Simulation summary

r²SCAN run on intermetallic Co₅NiGa₆(010) surface in #65, slab thickness = 6.0 Å finished: density of states within about 0.2 eV of the Fermi level = 0.537 states/eV per atom, spin polarisation near the Fermi level = -21.50 %, largest spin moment on one atom = 1.044 μB
HSEsol run on intermetallic Au₃Sn₄(100) surface in #12, slab thickness = 7.5 Å finished: density of states within about 0.2 eV of the Fermi level = 0.434 states/eV per atom
BEEF-vdW run on intermetallic PdNi₂Zn₃, film, in (110) orientation,, thickness ~8 Å, Pt replacing the outermost Ni atoms (remark: doubtful) finished: density of states within about 0.2 eV of the Fermi level = 0.527 states/eV per atom
HSE run on Fe6Co2N in I4/mmm finished: density of states within about 0.2 eV of the Fermi level = 0.131 states/eV per atom, spin polarisation near the Fermi level = 24.99 %, largest spin moment on one atom = 3.148 μB
HISS run on Au3Sn2Sb, (110) film, about 13 Å thick (on the ordered crystal's own axes), with Ge for the outermost Sn (remark: doubtful) finished: density of states within about 0.2 eV of the Fermi level = 0.337 states/eV per atom
HSE run on Hf2Au3 in P4/nmm, (100) surface, 8.8 Å film finished: density of states within about 0.2 eV of the Fermi level = 0.354 states/eV per atom
SOGGA run on intermetallic MnFePtNi₃ in #99 finished: density of states within about 0.2 eV of the Fermi level = 1.267 states/eV per atom, spin polarisation near the Fermi level = -28.66 %, largest spin moment on one atom = 3.274 μB
r²SCAN run on intermetallic Rh₃CuGa₄ in #139 finished: density of states within about 0.2 eV of the Fermi level = 0.282 states/eV per atom, shear modulus (Hill average) = 61.36 GPa, Young's modulus (Hill average) = 164.8 GPa, elastic constant C11 = 255.0 GPa, elastic constant C12 = 125.6 GPa, elastic constant C13 = 153.9 GPa
SG4 run on YHfCu4 in P4/mmm finished: density of states within about 0.2 eV of the Fermi level = 0.442 states/eV per atom
optB88-vdW run on intermetallic Ti₂TaAl₃(010) surface in #65, slab thickness = 17.8 Å finished: density of states within about 0.2 eV of the Fermi level = 0.727 states/eV per atom
r²SCAN run on AuInSn2 in R3m, (11-20) surface, 4.3 Å film (remark: doubtful) finished: density of states within about 0.2 eV of the Fermi level = 0.474 states/eV per atom
r²SCAN run on intermetallic TiCoNi₂Al₂, film, in (010) orientation,, approximately 12 Å thick, indexed in the unit cell of the ordered structure finished: density of states within about 0.2 eV of the Fermi level = 0.472 states/eV per atom
vdW-DF3-opt1 run on intermetallic WIr₈ in #139 finished: density of states within about 0.2 eV of the Fermi level = 0.749 states/eV per atom
DFT-LDA run on intermetallic YIrZn(100) surface in #63, slab thickness = 4.1 Å finished: density of states within about 0.2 eV of the Fermi level = 0.425 states/eV per atom
GGA-PBEsol run on Sc3SeS2 in Immm, (100) surface, 7.4 Å film finished: density of states within about 0.2 eV of the Fermi level = 0.596 states/eV per atom
r²SCAN run on scandium hafnium tin carbide (Sc₃HfSn₂C₂) in #156, (112̄0) surface plane, slab thickness = 5.0 Å finished: density of states within about 0.2 eV of the Fermi level = 0.478 states/eV per atom